First-principles data

r2SCAN meta-GGA gives Sb substituting for Cd (next to 3 S and 1 Te) in Cd2Zn4S3Te3 (P3m1) (1 in 8) a theoretical widest gap near the Fermi level of 0.386 eV and a theoretical gap between filled and empty levels of 0.386 eV.